Simulation summary

splitting of surface-bound HCOOH into surface-bound CHOH and O on the ruthenium (0001) surface already carrying 1.3 ethylcyclopentadienyl ligands per square nanometer, slab cell with a surface area of 1.59 nm² by r²SCAN+rVV10//rev-vdW-DF2 (remark: the same calculation in rev-vdW-DF2 missed its lab check on clean surfaces' barriers; the clean surface's cell may differ in width) -> TS energy shift, covered minus clean surface, gas-referenced 0.10 eV
MoCl₅* → MoCl₄* + Cl* on Mo(110) precovered with 23.2 B/nm², slab cell with a surface area of 1.12 nm² by optB88-vdW//rev-vdW-DF2 (remark: the same calculation in rev-vdW-DF2 missed its lab check on clean surfaces' barriers; the clean surface's value is doubtful; the saddle is mainly another motion than the bond's breaking; it binds differently on the clean surface; further bonds break past the saddle) -> TS energy shift, covered minus clean surface, gas-referenced 5.08 eV